DFT results

| formula | symmetry | case | functional | remark | result |
|---|---|---|---|---|---|
| LuRu2Ga2B | P4/mmm, No. 123 | - | r2SCAN | - | phonon-induced electrical resistivity parallel to the basal plane at 300 K 28.37 uOhm cm; e-ph resistivity at 300 K (I ∥ c) 29.85 uOhm cm; electron-phonon mass enhancement parameter λ 0.317; mean free path of electrons at 300 K 8.300 nm |
| ordered ZrTe0.5S0.5 | Pmc21, No. 26 | - | r2SCAN | - | average DOS within approximately ±0.4 eV of the Fermi level 0.406 states/eV per atom; frequency of the highest optical mode at Γ in the computed cell 346.6 1/cm |
| Hf2Ta2CN3 | P4mm, No. 99 | - | r2SCAN | - | calculated band gap 0.00 eV |
| MoRuIrO6 | P3m1, No. 156 | - | revTPSS | doubtful: it includes the strain energy of another functional's geometry | formation energy from the elements -0.95 eV atom⁻¹ |
| ScInBiO2 | I4mm, No. 107 | (001) in-plane biaxial strain of -1.2% | HSE06 | - | volume per atom 18.0 A^3/atom |
| ordered TiTa0.5Nb0.5N2 | I4/mmm, No. 139 | - | PBEsol | - | bulk modulus K 325 GPa |
| rhombohedral perovskite LaCuO3 | - | - | MACE-MPA-0 (machine-learned potential) | - | formation energy from the elements -2.17 eV atom⁻¹ |
| TiTaS | P4/nmm, No. 129 | - | r²SCAN+D3(BJ) | - | a-axis lattice constant 3.292 Å; unit cell dimension c 9.085 Å; theoretical density 8.797 g/cm3; average nearest-neighbour interatomic distance 2.505 Å; avg. distance from S to its 5 NNs 2.490 Å |
| β-TeO3 | - | under biaxial strain of +1.6% in the (10-10) plane, other dimensions fixed | r2SCAN | - | minimum optical phonon frequency ω_min at the Γ point (imaginary modes negative) 216.5 1/cm; average high-frequency dielectric constant 4.677; static refractive index n(0) averaged over directions 2.163 |
| Ag2CuAsTe4 | I-4, No. 82 | under biaxial strain of +2% in the (110) plane, other dimensions fixed | r2SCAN | - | average DOS within approximately ±0.2 eV of the Fermi level 0.261 states/eV per atom; E(ε) − E(0) 7.620 meV per atom; average in-plane normal stress (+ tensile, − compressive) 1.941 GPa |
| WTa3 | Cmmm, No. 65 | - | r2SCAN | - | volume per atom 17.4 A^3/atom |
| TaMn4Os | F-43m, No. 216 | - | r2SCAN | - | theoretical density 13.47 g/cm3; average nearest-neighbour interatomic distance 2.462 Å; a-axis lattice constant 6.630 Å; mean bond length between the Os site and its 16 nearest neighbours 2.781 Å |
| Ge3SeTe2 | P3m1, No. 156 | (0001) in-plane biaxial strain of -1.2% | LDA | - | volume per atom 24.1 A^3/atom |
| CaPb2SnTe4 | P4/mmm, No. 123 | under biaxial strain of +2.4% in the (001) plane, other dimensions fixed | PBEsol | - | E(ε) − E(0) 13.65 meV per atom; average in-plane normal stress (+ tensile, − compressive) 2.611 GPa |
| LaSc2In | P4/mmm, No. 123 | - | MACE-MPA-0 (machine-learned potential) | - | elastic tensor component C44 45.27 GPa; Voigt-Reuss-Hill Poisson ratio ν_VRH 0.278; longitudinal acoustic velocity (polycrystalline average) 3.717 km s⁻¹; vt (polycrystal) 2.061 km s⁻¹; ΘD (elastic) 228.0 K |
| LaPdO4 | P-1, No. 2 | - | optB88-vdW | - | average DOS within approximately ±0.2 eV of the Fermi level 0.634 states/eV per atom |